DFT results

r2SCAN+rVV10 with HSE06 band edges predicts that Rh(001) deposited on Al2O3(01−12) (corundum type) has a Φ_Bn of 4.47 eV.
r2SCAN with HSE06 band edges predicts that MgAu/diamond(110) (remark: this method failed its lab check) has a Φ_Bn of 4.03 eV and a Φ_Bp of 1.27 eV.
r2SCAN+rVV10 with HSE06 band edges predicts that Pm-3m ScPt(110) on Pm-3m Ca3PN(110) (remark: this method failed a lab check: a barrier's change between two metals on one substrate) has a Φ_Bn of 0.69 eV and a Φ_Bp of 0.92 eV.
r2SCAN with HSE06 band edges predicts that Ir2Si/Si(110), with Pt segregation (remark: this method failed its lab check) has a Φ_Bn of 0.69 eV and a Φ_Bp of 0.43 eV.
r2SCAN+rVV10 with HSE06 band edges predicts that BeTe(110) [F-43m] contacted by Bi(0001) [R-3m] (remark: this method failed a lab check: a barrier's change between two metals on one substrate) has a Φ_Bn of 1.26 eV and a Φ_Bp of 1.12 eV.
r2SCAN+rVV10 with HSE06 band edges gives SiC2N4(110) [Pn-3m] contacted by YbIn(110) [Pm-3m] (remark: this method failed a lab check: a barrier's change between two metals on one substrate) a Φ_Bn of 1.34 eV and a Φ_Bp of 4.22 eV.
r2SCAN with HSE06 band edges predicts that Nb3Ga/BeTe(110) (remark: this method failed its lab check) has a Φ_Bn of 1.84 eV and a Φ_Bp of 0.57 eV.
When Ir on Ga2O3 (β) is measured, the Schottky barrier for electrons is 1.29 eV (n-type, e-beam evaporated contact, ideality factor 1.45, I-V). r2SCAN+rVV10 with HSE06 band edges predicts that Ir(111) deposited on Ga2O3(100) (β-gallia type) has a Φ_Bn of 0.92 eV.
r2SCAN with hybrid band edges predicts that GaN covered by La0.7B0.3O1.29N0.14 (remark: a learned potential made the glass; this method failed a lab check: barrier for electrons) has a conduction band offset (La0.7B0.3O1.29N0.14 relative to GaN) of 1.834 eV.
r2SCAN with HSE06 band edges predicts that HfB2/GaSb(100) (remark: this method failed a lab check: a barrier's change between two contacts on one III–V crystal; this method failed a lab check: a barrier's change between two nitrides or other such compounds on Si or Ge) has a Φ_Bn of 0.50 eV and a Φ_Bp of 0.04 eV.
r2SCAN+rVV10 with HSE06 band edges gives I4/mmm TaNi2(001) on I-42d SiO2(001) (remark: this method failed a lab check: a barrier's change between two metals on one substrate) a Φ_Bn of 3.42 eV and a Φ_Bp of 4.41 eV.
r2SCAN gives Sn impurity on a mixed (Ge,Si) site at the interface between C49-TiSi2(010) and Si0.5Ge0.5(001) (1.62×10¹⁴ cm⁻²) (remark: an idealized interface; this method failed its lab check) an electron barrier height of 0.46 eV and a φ_B,p of 0.13 eV.
r2SCAN+rVV10 with HSE06 band edges predicts that Pd(001) deposited on HfO2(−111) (baddeleyite type) has a Φ_Bn of 2.60 eV.
r2SCAN with HSE06 band edges predicts that TiSi/Cd2SeTe(001) (remark: this method failed a lab check: a barrier's change between two contacts on one III–V crystal; this method failed a lab check: a barrier's change between two nitrides or other such compounds on Si or Ge) has a Φ_Bn of -0.20 eV and a Φ_Bp of 1.30 eV.
r2SCAN with HSE06 band edges predicts that Zr3Cu4Si2/CdSe(0001) (remark: this method failed its lab check) has a Φ_Bn of -0.43 eV and a Φ_Bp of 1.85 eV.
r2SCAN+rVV10 with HSE06 band edges predicts that ThOS(001) [P4/nmm] contacted by NbB2(10-11) [P6/mmm] (remark: this method failed a lab check: a barrier's change between two metals on one substrate) has a Φ_Bn of -0.30 eV and a Φ_Bp of 2.14 eV.
r2SCAN with HSE06 band edges gives Mg2La/InAlAs2(001) (remark: this method failed its lab check) a Φ_Bn of 0.14 eV and a Φ_Bp of 1.22 eV.
r2SCAN with HSE06 band edges gives Sc3RuC4/GaP(100) (remark: this method failed its lab check) a Φ_Bn of 0.85 eV and a Φ_Bp of 1.38 eV.
r2SCAN gives Sb-for-N substitution at the Pd/GaN interface, Pd(001) on GaN(0001) (1.42×10¹⁴ cm⁻²) (remark: the cell has a built-in field; a lone dopant may differ; an idealized interface; this method failed its lab check on Si and Ge) an electron barrier height of 1.04 eV and a φ_B,p of 1.31 eV.
r2SCAN+rVV10 with HSE06 band edges predicts that Au(111) deposited on In2O3(0001) (corundum type) has a Φ_Bn of 0.59 eV.
r2SCAN with HSE06 band edges predicts that RuB2/AlGaN2(0001) (remark: this method failed its lab check) has a Φ_Bn of 1.69 eV and a Φ_Bp of 2.50 eV.
r2SCAN with hybrid band edges gives amorphous BeO on 4H-SiC (remark: a learned potential made the glass; this method failed a lab check: barrier for electrons) a conduction band offset (BeO relative to 4H-SiC) of 2.532 eV.
r2SCAN+rVV10 with HSE06 band edges gives Ba5Ta4O15(0001) [P-3m1] contacted by HoAs(100) [Fm-3m] (remark: this method failed a lab check: a barrier's change between two metals on one substrate; 4f levels left out) a Φ_Bn of 0.56 eV and a Φ_Bp of 3.79 eV.
r2SCAN+rVV10 with HSE06 band edges gives CuZn(110) deposited on In2O3(110) (bixbyite type) a Φ_Bn of -0.02 eV.